Computed values

| Formula | Space group | Case | Theory | Remark | Result | lab value |
|---|---|---|---|---|---|---|
| TiRu | Pm-3m | cell parameters taken from RuAl | r²SCAN | - | electronic density of states near the Fermi level (within about 0.2 eV) 0.229 states/eV per atom; mean carrier speed at the Fermi energy 8.195 10⁵ m/s; directionally averaged bare plasma frequency 5.455 eV; orientationally averaged ρλ figure of merit 13.43 10⁻¹⁶ Ω m² | - |
| RuO2 | P42/mnm | -0.5% uniaxial strain along [110] | GGA-PBEsol | - | electronic density of states near the Fermi level (within about 0.2 eV) 0.557 states/eV per atom; directionally averaged bare plasma frequency 3.661 eV; orientationally averaged ρλ figure of merit 11.65 10⁻¹⁶ Ω m²; energy difference ΔE with respect to the unstrained lattice 0.368 meV per atom; uniaxial tensile stress (negative in compression) -2.281 GPa | unstrained RuO2 (P42/mnm): plasma energy 5.22 eV (Drude term of Drude-Lorentz fit, bulk) |
| B2 PdCu | Pm-3m | - | GGA-PBEsol | - | electronic density of states near the Fermi level (within about 0.2 eV) 0.686 states/eV per atom; mean carrier speed at the Fermi energy 3.714 10⁵ m/s; Hill shear modulus 53.25 GPa; E_Hill 145.8 GPa; elastic stiffness c11 209.3 GPa; elastic stiffness c12 174.2 GPa | - |
| ZnAl | Fd-3m | - | r²SCAN | doubtful | electronic density of states near the Fermi level (within about 0.2 eV) 0.339 states/eV per atom | - |
| osmium diselenide (OsSe2) | P42/mnm | - | GGA-PBEsol | - | electronic density of states near the Fermi level (within about 0.2 eV) 0.336 states/eV per atom | - |
| rock-salt yttrium monosulfide | - | - | r²SCAN | - | electronic density of states near the Fermi level (within about 0.2 eV) 0.440 states/eV per atom; mean carrier speed at the Fermi energy 9.024 10⁵ m/s; directionally averaged bare plasma frequency 6.881 eV; orientationally averaged ρλ figure of merit 10.04 10⁻¹⁶ Ω m² | - |
| TaW2Nb | Pmmm | - | TPSS | - | electronic density of states near the Fermi level (within about 0.2 eV) 0.660 states/eV per atom; mean carrier speed at the Fermi energy 6.926 10⁵ m/s | - |
| Pd2La | P6/mmm | cell parameters taken from LaCu2 | LDA (VWN) | - | electronic density of states near the Fermi level (within about 0.2 eV) 0.711 states/eV per atom; mean carrier speed at the Fermi energy 3.724 10⁵ m/s | - |
| Y2C | R-3m | at 3 GPa | PW91 | - | electronic density of states near the Fermi level (within about 0.2 eV) 0.920 states/eV per atom; mean carrier speed at the Fermi energy 2.257 10⁵ m/s | - |
| InCuPd2 | P-6m2 | - | GGA-PBE | - | electronic density of states near the Fermi level (within about 0.2 eV) 0.421 states/eV per atom; mean carrier speed at the Fermi energy 6.158 10⁵ m/s | - |
| face-centered cubic platinum | - | - | MS2 | - | electronic density of states near the Fermi level (within about 0.2 eV) 1.740 states/eV per atom; mean carrier speed at the Fermi energy 4.369 10⁵ m/s | - |
| ditantalum silicide (Ta2Si) | I4/mcm | at a pressure of 8 GPa | GGA-PBEsol | - | electronic density of states near the Fermi level (within about 0.2 eV) 0.534 states/eV per atom; directionally averaged bare plasma frequency 3.455 eV; free-carrier plasma energy in the ab plane 3.153 eV; c-axis Drude plasma frequency 3.991 eV; orientationally averaged ρλ figure of merit 17.77 10⁻¹⁶ Ω m²; (ρλ)_ab 19.40 10⁻¹⁶ Ω m² | - |
| lanthanum aluminum germanide (LaAlGe) | I41md | - | GGA-PBEsol | doubtful | electronic density of states near the Fermi level (within about 0.2 eV) 0.181 states/eV per atom | - |
| Zr2HfN3 | P-3m1 | on the lattice of Zr2TiN3 | WC | - | electronic density of states near the Fermi level (within about 0.2 eV) 0.279 states/eV per atom | - |
| Zr2TiN3 | I4/mmm | - | GGA-PBEsol | - | electronic density of states near the Fermi level (within about 0.2 eV) 0.371 states/eV per atom; Hill shear modulus 165.6 GPa; E_Hill 411.6 GPa; elastic stiffness c11 489.5 GPa; elastic stiffness c12 215.6 GPa; elastic stiffness c13 111.3 GPa | - |
| gold (Au) | Fm-3m | at a pressure of 3 GPa | MS2 | - | electronic density of states near the Fermi level (within about 0.2 eV) 0.277 states/eV per atom; mean carrier speed at the Fermi energy 13.59 10⁵ m/s | - |